crystal; symmetry; case; functional; remark; result
RhPt₂Cu₅; I4/mmm; neutral copper on the platinum site (Cu_Pt), 32-atom host supercell; DFT-PBEsol; -; density of states within about 0.4 eV of the Fermi energy 0.798 states/eV per atom
Mo₃Re₂S₇Te₃; Cm; -; rVV10; doubtful: the average over energy may be far from the value at the Fermi level itself, and can even change the other way; density of states within about 0.4 eV of the Fermi energy 0.228 states/eV per atom
Ti₃InO; Cmcm; neutral vacancy on the oxygen sublattice (V_O), 30-atom host supercell; optB88-vdW; -; density of states within about 0.4 eV of the Fermi energy 0.807 states/eV per atom
La2Au3Ag; Fmmm; In substituting for Au (site 1 of 2), 1 in 18; DFT-PBEsol; -; density of states within about 0.4 eV of the Fermi energy 0.717 states/eV per atom
CaRhAl₁₁; P1̄; neutral vacancy on the aluminum sublattice (V_Al) (next to 8 Al and 2 Rh), 26-atom host supercell; HISS+SOC; -; density of states within about 0.4 eV of the Fermi energy 0.300 states/eV per atom
Sr₂RuGa₆; P3̄; zinc dopant on a gallium site (Zn_Ga), 1 out of 18; DFT (r2SCAN); -; density of states within about 0.4 eV of the Fermi energy 0.429 states/eV per atom
AuCu3-type UPb₃; -; neutral lead on the uranium site (Pb_U), 32-atom host supercell; hybrid DFT (HSE06); not the ground state; "density of states within about 0.4 eV of the Fermi energy 0.483 states/eV per atom; spin polarization near the Fermi level 2.91 %; total spin magnetic moment of the cell 20.14 μB; maximum atom-resolved spin moment 2.811 μB"
NbSe₂; P6̄m2; lead dopant on a niobium site (Pb_Nb) (site 3 of 3), 1 out of 12; rVV10; -; density of states within about 0.4 eV of the Fermi energy 0.718 states/eV per atom
Ca₂Pd₆Sb; C2/m; -; hybrid DFT (HSE06); -; density of states within about 0.4 eV of the Fermi energy 0.366 states/eV per atom
MoN; P6₃/mmc; zinc dopant on a molybdenum site (Zn_Mo) (site 1 of 2), 1 out of 16; DFT-PBEsol; -; density of states within about 0.4 eV of the Fermi energy 0.368 states/eV per atom
W₂TiMoSi₄; Pmm2; chromium dopant on a tungsten site (Cr_W) (site 3 of 4), 1 out of 8; hybrid DFT (HSE06); -; density of states within about 0.4 eV of the Fermi energy 0.346 states/eV per atom
TiTa₂Si₂; P4/mbm; antimony dopant on a silicon site (Sb_Si), 1 out of 12; hybrid DFT (HSE06); -; density of states within about 0.4 eV of the Fermi energy 0.317 states/eV per atom